Simulation summary

According to r2SCAN, Ge on Al's site in zinc-blende AlAs [F-43m] (net spin 0 μB at charge +1 and 1 μB at charge 0) has a mass-weighted atomic displacement between the relaxed +1 and 0 charge states of 1.68 amu^½ Å and a largest atom displacement on changing charge state, +1/0 of 0.08 Å. At the HISS level, the (As_Si + Si_i) complex in Si (spin magnetic moments of 0 and 1 μB in charge states +3 and +2, respectively) (remark: one charge is never the lowest (negative U); the pair isn't bound at some charges) shows a mass-weighted atomic displacement between the relaxed +3 and +2 charge states of 2.82 amu^½ Å and a largest atom displacement on changing charge state, +3/+2 of 0.48 Å. According to HISS, the (C_Si + F_C) complex in 4H-SiC [P63mc, hexagonal] (occupying the hexagonal Si and quasi-cubic (k) C sites, and after gaining an electron the hexagonal C and hexagonal Si sites, net magnetization 1 μB in charge state -2 and 0 μB in charge state -3, metastable in charge state -3) (remark: one charge is never the lowest (negative U)) has a mass-weighted atomic displacement between the relaxed -2 and -3 charge states of 1.56 amu^½ Å and a largest atom displacement on changing charge state, -2/-3 of 0.28 Å. According to HISS, the (In_Zn + V_Zn) complex in ZnO (spin magnetic moments of 1 and 0 μB in charge states 0 and -1, respectively) has a mass-weighted atomic displacement between the relaxed 0 and -1 charge states of 2.63 amu^½ Å and a largest atom displacement on changing charge state, 0/-1 of 0.18 Å.